1. anatase (O2Ti), Ti-site Cu (Cu_Ti), total magnetic moment 4 μB for q = +1 and 3 μB for q = 0: DD-r2SCAN + one-dimensional multiphonon theory with HSE06 coupling (remark: the same atoms are lower as another defect; the host also self-traps holes; from an extrapolated curve; such values missed their lab check badly, and real capture can be far faster) direct multiphonon capture cross-section at 300 K (hole capture at charge 0) 7.6e-15 cm²
2. HfO4Zr (Pc, monoclinic), complex formed by a H interstitial and O-site C (H_i–C_O), O site, CN = 2 Hf + 2 Zr, ⟨d⟩ = 2.19 Å, M = 1 μB (q = 0) and 0 μB (q = -1), metastable geometry for q = 0: r2SCAN + one-dimensional multiphonon theory with HSE06 coupling (remark: one charge is never the lowest (negative U); the host also self-traps holes; other routes probably dominate; such values missed their lab check badly, and real capture can be far faster) direct multiphonon capture cross-section at 300 K (hole capture at charge -1) 1.5e-15 cm²
3. wurtzite AlN (P63mc), Sr on Al's site, net spin 3 μB at charge +2 and 2 μB at charge +1, in a metastable form at charge +1: HISS + one-dimensional multiphonon theory with HSE06 coupling (remark: the spin is unsure; such values missed their lab check badly, and real capture can be far faster) direct multiphonon capture cross-section at 300 K (hole capture at charge +1) 9.8e-19 cm²
4. GaInO4Zn (P2/m, monoclinic), complex formed by Zn-site Li and Ga-site Al (Li_Zn–Al_Ga), ordered cation arrangement, net magnetization 2 μB (q = +1), 1 μB (q = 0): HSE06 + one-dimensional multiphonon theory (remark: the pair isn't bound at some charges; the carrier changes its orbital on the way; from an extrapolated curve; other routes probably dominate; such values missed their lab check badly, and real capture can be far faster) direct multiphonon capture cross-section at 300 K (electron capture at charge +1) 7.1e-23 cm², direct multiphonon capture cross-section at 150 K (electron capture at charge +1) 2.6e-24 cm², direct multiphonon capture cross-section at 450 K (electron capture at charge +1) 1.1e-21 cm², direct multiphonon capture coefficient at 300 K (electron capture at charge +1) 1.7e-15 cm³/s, activation energy of the capture cross-section near 300 K (electron capture at charge +1) 0.17 eV